Simulation summary

Formula & System & Method & Remark & e²Qq/h of ¹¹⁵In [MHz] \\
\hline
bixbyite In$_{2}$O$_{3}$ & zirconium replacing indium next to an oxygen interstitial, charge 0, spin 1/2, on the In site with 6 O at a mean 2.19 Å, about C1 symmetry, nucleus: In with 6 O at 2.12 to 2.27 Å, 2.59 Å from the atom with the most spin & PBEsol on HSE06 geometries & this charge is never the stable one; the sign means little, as η is near 1 & 148 \\